According to PET-MAD-S 1.6 (machine-learned potential), NaK$_{3}$CsH$_{5}$ (space group Cm, no. 8) has a volume of 22.8 Å³ per atom.

According to HSE03, GaScIn2N4 (space group Cm) has a calculated smallest direct gap of 2.394 eV.